Calculated properties

VCrNi2Si2 (P21/m) / r2SCAN / net moment: 0.00 μB per atom
potassium chromium chloride (K2CrCl4) (#55) / PBE / net moment: 0.57 μB per atom
K2CuF6 (I4/mmm) / r2SCAN (remark: the magnetic order is undecided) / net moment: 0.11 μB per atom
CaMn3Ru3P4 (P-6m2) / r2SCAN / net moment: 0.85 μB per atom
cubic Rb2SnBr6 / r2SCAN+rVV10 / net moment: 0.00 μB per atom
thallium copper iron selenide (Tl2Cu3FeSe4) (#67) / r2SCAN / net moment: 0.00 μB per atom
BaRu2B2 (Fddd) / r2SCAN / net moment: 0.00 μB per atom
WTcO4Cl2 (#139) / r2SCAN+rVV10 / net moment: 0.19 μB per atom
rubidium gold selenide (RbAuSe2) (#127) / r2SCAN+rVV10 / net moment: 0.00 μB per atom
ordered Rb1.5Na0.5MoO4 (#164) / HSE06 / net moment: 0.00 μB per atom
hafnium osmium silicide (Hf4Os7Si6) (#229) / PBE / net moment: 0.00 μB per atom
Hf2Zr3Sn2Sb2 (Cmcm) / r2SCAN+rVV10 / net moment: 0.00 μB per atom
NaInSi2O6 clinopyroxene / HSE06 / net moment: 0.00 μB per atom
Mo2Be10C7 (R-3m) / r2SCAN / net moment: 0.00 μB per atom
potassium lanthanum iron oxide (KLa2FeO4) (#164) / r2SCAN+U / net moment: 0.00 μB per atom
α-Zr (P63/mmc) / PBE / net moment: 0.00 μB per atom
Tl3BiSe3 (R3m) / r2SCAN+rVV10 / net moment: 0.00 μB per atom
YNi2Sn2 (P21/m) / PBE / net moment: 0.00 μB per atom
protactinium hafnium nitride (PaHfN2) (#166) / r2SCAN / net moment: 0.00 μB per atom
Si2ClF7 (#160) / r2SCAN+D4 / net moment: 0.00 μB per atom
calcium manganese antimonide (CaMnSb2) (#62) / r2SCAN+rVV10 / net moment: 0.00 μB per atom
KSiO2(OH) (#4) / r2SCAN+rVV10 / net moment: 0.00 μB per atom
Ta2AsTe2 (#160) / r2SCAN / net moment: 0.00 μB per atom
potassium cobalt vanadium fluoride (K2CoVF6) (#225) / r2SCAN+U / net moment: 0.60 μB per atom
K3Ac2Te4I (#8) / r2SCAN+rVV10 / net moment: 0.00 μB per atom
barium niobium oxide (Ba3Nb4O13) (#139) / r2SCAN / net moment: 0.00 μB per atom
HfIBr2 (#38) / HSEsol / net moment: 0.00 μB per atom
strontium cobalt aluminum oxide (Sr2CoAlO5) (#9) / r2SCAN / net moment: 0.00 μB per atom
Ba3Er4O9 (P3) / r2SCAN (remark: 4f moments left out) / net moment: 0.00 μB per atom
cesium potassium silver arsenide (Cs2K3AgAs2) (#20) / r2SCAN+rVV10 / net moment: 0.00 μB per atom
scandium vanadium boride (ScV2B6) (#191) / PBE / net moment: 0.00 μB per atom
CuAu-type PdCd / BEEF-vdW / net moment: 0.00 μB per atom